Compound	Symmetry	Theory	Remark	net spin moment [μB per atom]
BeWO4	F-43m	HSE06	-	0.0
Cs₅F₁₁Fe₂K₂	Cm, #8	r2SCAN+U	-	0.0
B₃C₂Ta₄	Cmcm, #63	PBE	-	0.0
MnNiSc	Imma, #74	r2SCAN	-	1.0
C₂NTa₃	P3m1, #156	r2SCAN	-	0.0
HfTeS	P3m1	r2SCAN	-	0.0
lithium hydrosulfide (LiHS)	Ama2, #40	r2SCAN+rVV10	-	0.0
GaI₂K	P4/mmm, #123	r2SCAN	-	0.0
beryllium molybdate (BeMoO₄)	P6₃, #173	r2SCAN	-	0.0
O₉Sr₄Ta₂	P321, #150	r2SCAN	-	0.0
Ba₂RhSe₆Ta	P3̄m1, #164	r2SCAN	-	0.0
BrF₅PbSn₂	P4mm, #99	r2SCAN+rVV10	-	0.0
Mg₂MnO₆W	P1̄, #2	r2SCAN+U	-	0.0
LiScHf2N4	I-4m2	r2SCAN	-	0.0
BaHfSe₃	P6₃/mmc, #194	HSE06+D3	-	0.0
C₅Sc₃Ti₂	R3̄m, #166	r2SCAN	-	0.0
CrF₆K₂Mg	P4₂/mmc, #131	r2SCAN+U	-	0.4
zircon-type BNbO₄	-	PBE	-	0.0
B₄CoSc	Cmmm, #65	r2SCAN	-	0.0
BeLiSb	F4̄3m, #216	HSE06	-	0.0
RbSn	P4₂/nnm, #134	r2SCAN	-	0.0
thorium titanate (ThTi₂O₆)	C2/c, #15	r2SCAN	-	0.0
TlSO3Cl	P21/m	rev-vdW-DF2	-	0.0
Br₂NbS₂	P1̄, #2	r2SCAN+rVV10	-	0.0
Al₂F₇Rb	P2/m, #10	PBE0	-	0.0
B₂Fe₃O₉Tl₃	P321, #150	r2SCAN	the magnetic order is undecided	0.0
FeGaN₂	Pna2₁, #33	r2SCAN+rVV10	-	0.0
NaAlSnO4	P-6	r2SCAN	-	0.0
potassium tetrachloroborate (KBCl₄)	Cmc2₁, #36	PBE	-	0.0
K₂SSeSn	Pnma, #62	r2SCAN+rVV10	-	0.0
MnO₅Sr₄	P2₁/m, #11	r2SCAN+U	-	0.0
CdCr3O6	R3	r2SCAN	-	0.0